Calculated properties

Compound; Space group; System; Functional; Remark; Result
Sr2PtZn; R3m; -; PBEsol; -; bulk modulus B_0 27 GPa
ZnTl2; I4/mcm; -; v2-sregTM; -; near-Fermi-level density of states (DOS, window half-width ≈ 0.2 eV) 0.436 states/eV per atom
Co2HfSi2; I4/mmm; -1% biaxial strain in the (110) plane; PET-OMat-S (machine-learned potential); -; V/N 13.2 Å³ per atom
TiAuAl; I4mm; -; PET-OMAD-S (machine-learned potential); -; "c44 82.47 GPa; Voigt-Reuss-Hill Poisson ratio ν_VRH 0.325; longitudinal sound velocity v_l (polycrystalline) 4.567 km s⁻¹; transverse wave speed c_T in a polycrystalline solid 2.326 km s⁻¹; Debye temperature from elastic constants 308.8 K"
eta-Ti3N2; -; -; r²SCAN+rVV10; -; heat of formation -1.38 eV/atom
Bi2Br4ICl; Cm; -; HSE06+D3; -; frequency of the lowest Γ-point optical mode (negative values denote imaginary frequencies) 34.26 cm-1
NaKO; R3m; -; PBEsol; -; "frequency of the lowest Γ-point optical mode (negative values denote imaginary frequencies) 168.8 cm-1; relative permittivity ε_r (electronic contribution, averaged over directions) 3.360; directionally averaged lattice thermal conductivity κ_L at 300 K 3.401 W m-1 K-1; κ_L perpendicular to c at 300 K 3.892 W m-1 K-1; lattice contribution to the c-axis thermal conductivity at 300 K 2.419 W m-1 K-1; mean κ_lat of the monoisotopic crystal at T = 300 K 3.406 W m-1 K-1"
YPd2Al; R-3m; -; PET-MAD-S 1.6 (machine-learned potential); without LO-TO splitting; maximum zone-center phonon frequency (no LO-TO splitting) 296 cm-1